DFT results

With RPBE on r2SCAN geometries, we obtain for one impact of a neutral 50 eV Ne atom on adsorbate-free buckled-dimer Si(100)-p(2×2) surface (normal incidence, impact parameter 1.79 Å to a topmost Si and 0.84 Å to a second Si 1.4 Å below the top, T = 0 K) (remark: not checked against measurements; not converged with the k-mesh; one trajectory, not a mean) a lasting energy change (of the relaxed slab holding the Ne and whatever left it, at rest, over the untouched slab and the free projectile) of 9.46 eV.